r²SCAN+SOC run on L10 PtV finished: energy per atom referenced to the Pmma structure = -15.50 meV per atom
PET-OMAD-S (machine-learned potential) run on MoRh (R-3m, rhombohedral) finished: energy per atom referenced to the Pmma structure = 167.1 meV per atom